Calculated properties

Formula  Space group  System  Theory  Remark  Mean nearest-neighbor separation [Å]  z_max − z_min of the slab's atomic positions [Å]  Smallest interatomic separation [Å]
body-centered cubic K (001) surface  -  7.8 Å slab  r²SCAN  doubtful  4.638  5.372  4.638
FePtSi4  R-3m  (11-20) surface, 3.8 Å film  PBEsol  doubtful  2.327  2.115  2.214
Ru (112̄0) surface  -  8.2 Å slab  PBE  -  2.598  6.608  2.594
Co4SiGe  P21/m  (010) surface, 3.7 Å film  PBEsol  -  2.375  2.271  2.304
Fe₃Ge (111) surface  Pm3̄m, cubic  6.2 Å slab  PBEsol  -  2.490  4.519  2.477
MgZn3O4  P3m1  (11-20) surface, 6.6 Å film  PBE  -  1.922  4.978  1.871
InBi (100) surface  P4/nmm, tetragonal  12.4 Å slab  PBE  -  3.217  9.937  3.165
Ag₂CuSn (100) surface  Pmn2₁, orthorhombic  6.9 Å slab  PBEsol  -  2.785  4.955  2.727